formula & symmetry & case & method & result \\
\hline
Al$_5$Ta$_4$(100) surface & I4/mmm, #139 & 8.8-Å-thick slab & DFT (r2SCAN) & specific surface energy 2.07 J m-2 \\
Fe$_9$Mn$_7$ & Pm$\bar{3}$m, #221 & Mo$_{Fe}$ (next to 8 Fe), 1 in every 18 substituted & mBEEF & DOS within ~0.4 eV of E$_F$ 0.722 states/eV per atom; spin polarization near the Fermi level 73.10 %; total spin moment m$_s$ of the cell 49.06 μ_B; maximum spin magnetic moment on a single atom 3.044 μ_B \\
Al$_2$Co$_5$Ti$_3$(110) surface & P4/mmm, #123 & 8.2-Å-thick slab & SevenNet-0 (machine-learned potential) & specific surface energy 1.50 J m-2 \\
YPt$_2$B$_2$C (yttrium platinum borocarbide) & I4/mmm, #139 & neutral C$_{i}$, simulation box of 30 atoms & DFT (r2SCAN) & max. displacement of host atoms 0.625 angstrom \\